Calculated properties

Calculations on F-doped amorphous Ga-Zn-O (one F_O, Ga:Zn = 5:1) (at an O site originally bonded to Ga at 1.83 Å, Ga at 1.84 Å, Ga at 1.92 Å, Fermi level at the conduction band minimum, against ½F2 and ½O2) with HSE06 (relaxed in HSE06) (remark: a learned potential made the glass; not checked against measurements; one site in one model; the ion has left its site, so it's more like an interstitial near a neutral vacancy) yield a defect formation energy, q = -1 of 0.55 eV.
Calculations on the C interstitial in monoclinic hafnium(IV) oxide (P21/c) (charge +1, spin 1/2, about C1 symmetry, nucleus: Hf with 7 O at 2.03 to 2.22 Å, 3.0 Å from the atom with the most spin) with PBEsol on HSE06 geometries yield a spin density integrated over the atom's Voronoi cell of 0.017 electrons.
Calculations on an O atom (bonded to 2 In and 1 Ga; 2.93 Å from the defect) at an O vacancy holding two H (charge 0; as two H on metals; the missing O was bonded to 1 In and 2 Ga; nearest metals Ga at 1.9 Å, Ga at 2.0 Å, In at 2.2 Å, In at 3.2 Å and Ga at 3.2 Å) in amorphous In-Ga mixed oxide with a molar In-to-Ga ratio of 1:1 with LAK on r2SCAN geometries (remark: such values missed their lab check; a learned potential made the glass; the sign means little, as η is near 1) yield a ¹⁷O quadrupole coupling constant (C_Q) of 5.44 MHz.
With a collision-limit estimate on ωB97M(2)//PBE0-D3(BJ), we obtain for the gas-phase reaction RhH(PF3)4 → Rh(PF3)4 + H (remark: not checked against measurements) a log10 of an upper bound on the high-pressure rate constant in s⁻¹ at 200 °C of -17.9, a log10 of an upper bound on the high-pressure rate constant in s⁻¹ at 300 °C of -11.6 and a log10 of an upper bound on the high-pressure rate constant in s⁻¹ at 400 °C of -7.2.
Calculations on wurtzite Al0.75Sc0.25N with As on 8.33% of the anion sites (stress-free, one quasi-random Al36Sc12N44As4 cell) with HSE06 yield an ε_⊥(0) relative to c at fixed strain of 10.23 and a c-axis static dielectric constant, strain-clamped of 14.35.
Calculations on an ordered monolayer of the alcohol C18H38O (R-OH → RO* + ½ H2, R = octadecyl) on bare Cu(111) (5.21 molecules per nm², 2 per cell) with rev-vdW-DF2 (remark: this kind of calculation missed its lab check) yield a monolayer height, measured from the uncoated surface's highest atom to the molecules' highest atom with H omitted of 21.3 Å.
Calculations on an O atom (bonded to 3 In; 3.28 Å from the defect) at an O vacancy (charge 0; the missing O was bonded to 2 In, 1 Ga and 1 Zn; nearest metals In at 1.6 Å, In at 2.0 Å, Zn at 2.5 Å, Ga at 2.8 Å and Zn at 3.6 Å) in amorphous InGaZnO_x (In/Ga/Zn molar ratio 5/1/3) with r2SCAN (remark: such values missed their lab check; a learned potential made the glass) yield a ¹⁷O quadrupole coupling constant (C_Q) of 4.65 MHz and a η (EFG) of 0.11.
With transition-state theory on optB88-vdW//r2SCAN+rVV10, we obtain for the reaction [C4H9S]* + TiCl4 → Cl* + [C4H9S]TiCl3* at a full inhibitor layer of butanethiol (bound by BuSH → C4H9S* + ½ H2; 5.6 per nm²) on TiN (100), bare (1.78 nm² cell, gas at 10 Pa) (remark: not checked against measurements; a higher saddle may lie on the way; from a constrained structure, not a true saddle; the reference layer relaxed to a lower form; the top may be a constrained point on the way into the layer; with estimated vibrations) a log10 k_fwd (k_fwd in s⁻¹, adsorbed reactant) at 250 °C of -15.2.
Calculations on a 4-layer stack of H-MoTe2 in AbA CaC AcA CaC stacking (sites lettered from the bottom, anions in capitals) with rev-vdW-DF2 with spin-orbit coupling (remark: not checked against measurements) yield a CBM weight on layer 1 from the bottom of 7 %, a CBM weight on layer 2 from the bottom of 31 %, a CBM weight on layer 3 from the bottom of 43 % and a CBM weight on layer 4 from the bottom of 19 %.
With LAK on r2SCAN geometries, we obtain for a Ga atom (neighbours O at 1.83, 1.84, 1.88 and 1.92 Å; nearest metal Ga at 3.10 Å; 4.45 Å from the defect) at an O vacancy holding one H (charge 0; as H on metal; the missing O was bonded to 2 Ga and 1 Zn; nearest metals Ga at 1.8 Å, Ga at 2.0 Å, Zn at 2.1 Å, Ga at 2.9 Å and Ga at 3.6 Å) in amorphous In-Ga-Zn oxide (In:Ga:Zn = 1:4:1) (remark: not checked against measurements; a learned potential made the glass; it may ionize in a larger cell; the isotropic part lacks core polarization; this form is never the stable one in HSE06) an a_iso for ⁶⁹Ga of 179 MHz, a smallest-magnitude principal value of the ⁶⁹Ga hyperfine tensor of 174 MHz, a gallium-69 principal hyperfine parameter A of intermediate magnitude of 174 MHz and a principal value of A(⁶⁹Ga) with the largest magnitude of 188 MHz.
Calculations on AlAs (aluminium arsenide) (F-43m) (in tension along [100], other stresses relaxed) with r2SCAN yield a separation of the aluminum–arsenic neighbours most extended by the load at 27.5% applied tensile strain of 2.632 Å, a separation of the aluminum–arsenic neighbours most extended by the load at 30% applied tensile strain of 2.654 Å, a separation of the aluminum–arsenic neighbours most extended by the load at 32.5% applied tensile strain of 2.675 Å, a separation of the aluminum–arsenic neighbours most extended by the load at 35% applied tensile strain of 2.691 Å and a separation of the aluminum–arsenic neighbours most extended by the load at 37.5% applied tensile strain of 2.705 Å.
With PBEsol on r2SCAN geometries, we obtain for Li interstitial in a-Ta4N5 (relaxed from the largest voids, mean over sites) (remark: not checked against measurements; a learned potential made the glass; the glass settled further at some sites) an insertion energy relative to bulk Li of -1.18 eV.
With r2SCAN, we obtain for a Ga atom (bonded to 4 O; 3.22 Å from the defect) at an O vacancy holding one H (charge +1; as H on metal; the missing O was bonded to 1 In, 1 Ga and 1 Zn; nearest metals Ga at 1.8 Å, Zn at 1.9 Å, In at 2.2 Å, Zn at 3.2 Å and Ga at 3.2 Å) in amorphous InGaZnO4 (cooled at 270 K/ps) (remark: not checked against measurements; a learned potential made the glass; without the cell's charged background, about 0.2 eV higher per unit of positive charge; with the core hole its sign may differ) a Ga 1s binding energy shift without final-state effects, relative to the Ga average in the defect-free film of 0.33 eV and a ΔE_B(Ga 1s, initial state) with respect to the same site in the defect-free cell of 0.03 eV.
Calculations on HfO2:B (Pca2₁, 6.25% cation-site substitution, 1.56% of O sites vacant for charge balance) (stress-free, one quasi-random Hf30B2O63 cell, uniform polarization reversal with the polar and spacer layers swapping roles) with HSE06 on r2SCAN+rVV10 geometries (remark: the band's highest image may be no saddle; another path to the same state is lower) yield a calculated energy gap (at the transition state) of 5.8 eV.
With PBEsol on r2SCAN geometries, we obtain for a primary knock-on oxygen atom in Al2O3 (aluminum(III) oxide) (corundum structure, bonded to 4 Al, 190-atom cell at 0 K, kicked along [-0.2 -0.8 1 -0.17], 61° from pointing at a bonded neighbour, on a line that passes 0.9 Å from the Al atom 3.1 Å ahead, one trajectory after a recoil of 24.8 eV) (remark: not checked against measurements) a stored energy of the relaxed damage of 10.56 eV.
Calculations on a free-standing (100) film of 6 cation layers cut from rutile (P42/mnm) SnO2 (at +2% biaxial strain, bare) with one-shot HSE06 on r2SCAN+rVV10 orbitals and geometries (remark: this method missed its lab check; the k-mesh can miss a band edge) yield an E_vac − E_VBM(bulk) averaged over both surfaces of 9.20 eV.
With a collision-limit estimate on ωB97M-V//PBE0-D3(BJ), we obtain for the gas-phase reaction Sn(acac)2 → Sn(acac) + acac (acac: acetylacetonato) (remark: not checked against measurements) a log10 of an upper bound on the high-pressure rate constant in s⁻¹ at 200 °C of -17.9, a log10 of an upper bound on the high-pressure rate constant in s⁻¹ at 300 °C of -11.2 and a log10 of an upper bound on the high-pressure rate constant in s⁻¹ at 400 °C of -6.4.
With transition-state theory on ωB97M-V//r2SCAN+rVV10, we obtain for the etch step (*O)2Si(OH)2 + SF4(g) → (*O)2SiF(OH) + SF3(OH)(g) (SF4 replacing OH) on OH-terminated α-quartz SiO2(0001) (9.7 geminal silanols/nm²) (1.44 nm² cell) (remark: r2SCAN+rVV10 missed its lab check on barriers) a log10 of the reaction rate per free site (s⁻¹) from the gas at 1 Torr and 25 °C of -12.8, a log10 of the reaction rate per free site (s⁻¹) from the gas at 1 Torr and 250 °C of -7.2, a log10 of the reaction rate per free site (s⁻¹) from the gas at 1 Torr and 600 °C of -4.0, a log10 of the rate constant (s⁻¹) from the adsorbed state at 25 °C of -6.1, a log10 of the rate constant (s⁻¹) from the adsorbed state at 250 °C of 1.2 and a log10 of the rate constant (s⁻¹) from the adsorbed state at 600 °C of 5.1.
Measurements on PdHg (P4/mmm) find a = 3.02, c = 3.706 Å (potarite, tetragonal). Calculations on potarite (PdHg) (P4/mmm) with PBEsol yield a unit-cell edge length a of 3.013 Å and a c of 3.734 Å.
Calculations on the aqueous conversion of [Sb(C2O4)(OH)(H2O)] (distorted seesaw, singlet, ligand bound by 2 carboxyl O) to [Sb(C2O4)(OH)(H2O)2] (square pyramidal, singlet, ligand bound by 2 carboxyl O) (balanced by liquid water; ligand, in any protonation state: oxalate) with ωB97M-V/SMD//B3LYP-D4 with no outer waters (remark: not checked against measurements) yield a standard Gibbs energy change at 25 °C of 5.6 kJ mol⁻¹.
With PBEsol, we obtain for wurtzite ZnO with 16.7% Li and 16.7% B on the cation sublattice (stress-free, one quasi-random Zn32Li8B8O48 cell) (remark: the same calculation in r2SCAN+rVV10 missed its lab check) an ε_∞,⊥ of 4.02 and an optical dielectric constant along the c-axis of 4.14.
With RPBE ΔSCF on r2SCAN+rVV10 geometries, we obtain for a surface Mo atom (bonded to 10 Mo, and to N of the adsorbate; 0.1 Å above the adsorbate-free surface's top heavy atom; one of 2 alike) beside the adsorbed product of the step SiMe3* → SiMe2* + Me* (earlier: SiMe3(NMe2) dissociates at its bond to NMe2) on bare Mo(110) (coverage 0.89 per nm²) (remark: its lab check passed, but had no case like this; the product may have lower forms) a Mo 3d5/2 core-level binding energy (CLBE, Fermi-level reference, aligned to one measured peak) of 227.75 eV and a Mo 3d5/2 CLS relative to the substrate component of -0.14 eV.
Calculations on substitutional La at the Al site in an amorphous Al2O3 stack between TiN(001) electrodes with 5.2 extra O/nm² (3.6 Å from the electrode's outer plane at interface 1, in the amorphous Al2O3, at a site bonded to 1 N + 5 O, 8.6×10¹³ per cm²) with HSE06 (remark: one site in one model; the defect moves or rebonds away from this site) yield a number of electrons transferred from the defect to the electrode (Bader) of -0.15 and a Bader effective charge of the La atom (negative = electrons gained) of 2.27 e.
With rev-vdW-DF2, we obtain for the reaction AlH3(N(CH3)3)* → AlH3* + N(CH3)3* on Al/Ni-terminated NiAl(110) precovered with 3.7 (Cp) per nm² (1.64 nm² cell) (remark: this method missed its lab check on clean surfaces' barriers; only an estimate, as no saddle converged) an E_TS − E_IS, with the adsorbed reactant as initial state of 0.69 eV and a transition-state energy referenced to the vapour-phase reactant of -0.26 eV.
With PBE0-D3(BJ)//ωB97X-D3(BJ), we obtain for the gas-phase dissociative ionization e⁻ + HfCp(OMe)2 → HfCp(OMe) + OCH3⁺ (rearranged) + 2 e⁻ (remark: not checked against measurements) a 0 K thermochemical threshold energy of 12.29 eV.
Calculations on P in place of one Sc atom in the top plane of the Sc-terminated ScSi(010) surface (axes c < a < b, P relaxes off the site) with rev-vdW-DF2 (remark: run without spin, though it may be magnetic; metastable, as the impurity lies over 1 eV lower away from the site) yield a P z-coordinate relative to the top atoms of the clean slab (positive towards vacuum) of 0.72 Å, a deviation of the phosphorus atom from the regular lattice position of 1.61 Å, a shortest P–Si distance of 2.32 Å, a shortest P–Sc distance of 2.53 Å, a QTAIM charge of P of -1.06 e and a maximum host-atom displacement Δr_max of 0.22 Å.
Calculations on near-interfacial oxygen vacancy in the SiO2/Si(111) system (2.2 Å into the amorphous SiO2 from interface 2, at a site bonded to 2 Si) with HSE06 (remark: one site in one model) yield a M_tot (spin) for charge state 0 of 0.00 μB and a minimum Si–Si distance across the vacancy (q = 0) of 2.38 Å.
Calculations on HfI3 (P63/mcm) (r2SCAN structure) with LAK + Boltzmann transport with a constant mean free path (remark: the same calculation in r2SCAN missed its lab check; without dispersion, so weakly bound layers or chains may lie too far apart; so anisotropic that a polycrystal's value can lie far from the mean) yield an ordinary Hall effect (OHE) coefficient in a weak a-axis magnetic field at 295 K (negative for electrons) of -21.8 ×10⁻¹⁰ m³/C, a 295 K low-field ordinary Hall coefficient (B along c, electrons negative, holes positive) of -262 ×10⁻¹⁰ m³/C and an ordinary ⟨R_H⟩ (295 K, B → 0, orientation average) of -102 ×10⁻¹⁰ m³/C.
Calculations on a complex of Bi on a lattice site and the N interstitial in c-elemental silicon (charge 0, Cs symmetry, local vibrational mode: the 2nd highest of 3) with r2SCAN yield an isotopic shift in harmonic frequency on replacing the defect's ¹⁴N with ¹⁵N of -14.7 cm^-1 and a Δω_harm (²⁸Si→³⁰Si, one Si at 1.74 Å from defect N) of -5.0 cm^-1.
With ωB97M-V//ωB97X-D3(BJ), we obtain for the gas-phase dissociation CF3SF5⁻ → SF5CF2⁻ (as loosely held pieces) + F (parent molecule: trifluoromethylsulfur pentafluoride) (remark: not checked against measurements) a dissociation energy at 0 K of 3.57 eV.
With ωB97M-V//ωB97X-D3(BJ), we obtain for OH elimination from gaseous GeO(OH)2⁺ yielding GeO(OH)⁺ (remark: not checked against measurements) a dissociation energy at 0 K of 3.06 eV.
Calculations on GaEt3 adsorbed on bare bixbyite In2O3(111) (coverage 0.56 per nm², intact) with r2SCAN+rVV10 (remark: not checked against measurements) yield an adsorption energy (negative if bound) of -1.88 eV.